vacancy-ordered double perovskite Cs2PbCl6 in Fm-3m, on the lattice of Cs2GeCl6 | HSE06 hybrid DFT | calculated band gap 2.73 eV
MgLaNO in Pmc21 | DD-RSH-CAM | calculated band gap 2.48 eV